Computed values

monoclinic Hf₃TeCl₇ (Cm)
functional: hybrid DFT (HSE06)
calculated energy gap: 1.00 eV

orthorhombic Sr₃CuAg₂ (Pnma)
functional: DFT (r2SCAN)
⟨q_Bader⟩(Sr): 1.25 e
⟨q_Bader⟩(Cu): -0.84 e
⟨q_Bader⟩(Ag): -1.46 e

monoclinic C₄₈H₂₆S₂ (C2)
functional: r2SCAN+rVV10
average electron effective mass: 5.70 m_0

Ca2Rh4InAs3 (P-4m2)
functional: DFT (r2SCAN)
formation energy from the elements: -0.79 eV/atom

Nb2Co2AlSb (I-42d)
functional: DFT (r2SCAN)
⟨q_Bader⟩(Nb): 1.10 e
⟨q_Bader⟩(Co): -1.71 e
⟨q_Bader⟩(Al): 1.58 e
⟨q_Bader⟩(Sb): -0.36 e

orthorhombic BaSrIn₂ (Pmm2)
functional: DFT (r2SCAN)
⟨ε_2^inter⟩ (800–2500 nm): 25

triclinic C₁₃H₉FN₄O₄ (P-1)
functional: r2SCAN+rVV10
distance between the nearest hydrogen and nitrogen atoms: 1.02 Å
distance between the nearest carbon and hydrogen atoms: 1.08 Å
distance between the nearest oxygen and nitrogen atoms: 1.23 Å
distance between the nearest carbon and nitrogen atoms: 1.29 Å
distance between the nearest carbon and fluorine atoms: 1.35 Å
distance between nearest carbon atoms: 1.36 Å

orthorhombic Ta₇Nb₅ (Immm)
functional: DFT (r2SCAN)
ħω_p (intraband, unscreened): 7.95 eV
lowest principal unscreened plasma frequency: 7.63 eV
first (lowest) plasmon energy: 13.88 eV
LSPR quality factor −ε′/ε″ (λ = 633 nm): 0.34
absorptance averaged over the solar spectrum in the opaque limit: 32 %
visible transmittance T_vis at a film thickness of 10 nm: 36 %

tetragonal Sc₂PdAu (P4/mmm)
functional: DFT (r2SCAN)
Sc 3d partial density of states at the Fermi level per eV per Sc atom: 0.75
Pd 4d partial density of states at the Fermi level per eV per Pd atom: 0.21
Au 5d partial density of states at the Fermi level per eV per Au atom: 0.10

trigonal Rb₃KMn₂Cl₈ (P-3m1)
functional: hybrid DFT (HSE06)
calculated direct gap E_g^dir: 5.23 eV

monoclinic Au₂P₂S₆ (C2/m)
functional: r2SCAN+rVV10
⟨q_Bader⟩(Au): 0.35 e
⟨q_Bader⟩(P): 1.46 e
⟨q_Bader⟩(S): -0.60 e

Ba2NiAs3 (Fmmm)
functional: hybrid DFT (HSE06)
calculated energy gap: 0.00 eV

tetragonal V₃RuIr₂ (P4/mmm), Ir-193 Mossbauer data
functional: DFT (r2SCAN)
isomer shift (IS) at the Ir site relative to Ir metal: 1.24 mm/s

monoclinic CsLiBaP₂O₇ (P2₁/c)
functional: hybrid DFT (HSE06)
calculated energy gap: 6.71 eV

tetragonal FeRh₂Cu (P4/mmm)
functional: DFT (r2SCAN)
Fe 3d PDOS per atom integrated over occupied states: 6.4
E_F-referenced center of mass of the occupied Fe 3d partial DOS: -3.57 eV
Rh 4d PDOS per atom integrated over occupied states: 8.4
E_F-referenced center of mass of the occupied Rh 4d partial DOS: -2.52 eV
Cu 3d PDOS per atom integrated over occupied states: 9.7
E_F-referenced center of mass of the occupied Cu 3d partial DOS: -2.43 eV

monoclinic Y₄PtTe₂S (P2/m)
functional: r2SCAN+rVV10
V_zz(S): -1.07 ×10²¹ V/m²
asymmetry parameter η of the S EFG tensor: 0.06
S quadrupolar coupling magnitude: 1.80 MHz
highest nuclear quadrupole resonance frequency of sulfur: 0.899 MHz